DFT results

monoclinic RbFeSe2 (C2/c); r2SCAN+rVV10; largest local spin magnetic moment μ_spin: 3.429 μ_B [measured: ordered moment = 2.66 μB (for Fe, moment perpendicular to chain)]
scheelite-type CaMoO4 (I41/a), Hf substituting for Ca, 1 in 4; HSE06 (remark: doubtful: the result may have an error that comes from the set-up or the analysis); largest local spin magnetic moment μ_spin: 0.505 μ_B
monoclinic MoSn4S10 (C2/m), two-dimensional structure, N = 2 layers; HSE06; largest local spin magnetic moment μ_spin: 1.430 μ_B
triclinic K2Cu3Se4O12 (P-1); r2SCAN+D4; largest local spin magnetic moment μ_spin: 0.707 μ_B
(0 0 1) tetragonal PaCl4 surface (I4_1/amd), d_slab = 7.5 Å; HISS; largest local spin magnetic moment μ_spin: 0.914 μ_B
(0 1 0) monoclinic MnOF2 surface (P2_1/c), d_slab = 4.9 Å; r2SCAN; largest local spin magnetic moment μ_spin: 3.946 μ_B
MgSiO3 post-perovskite, Nb replacing Si (NbSi), 1 out of 12; PBEsol (remark: doubtful: two programs disagree under PBEsol); largest local spin magnetic moment μ_spin: 0.473 μ_B
VTlF2, thin film exposing the (11-20) face, ≈10-Å-thick layer with the outermost Tl substituted by Ga, indices in the ordered crystal's lattice basis; HSE06; largest local spin magnetic moment μ_spin: 2.421 μ_B